DFT results

HSE06 on r²SCAN geometries run on amorphous In-Zn oxide (In:Zn = 5:1), O atom (bonded to 4 In; 3.96 Å from the defect) at interstitial H (charge -1; as a hydroxyl; nearest metals Zn at 2.4 Å, In at 2.6 Å, In at 2.9 Å, In at 3.0 Å and In at 3.0 Å) (remark: such values missed their lab check; a learned potential made the glass; the structure isn't a minimum in HSE06; it may ionize in a larger cell; metals trap two of the electrons, and in HSE06 such forms are almost never as stable as charge +1; includes a lasting rearrangement of the glass) finished: ¹⁷O quadrupole coupling C_Q (eQV_zz/h) = 1.42 MHz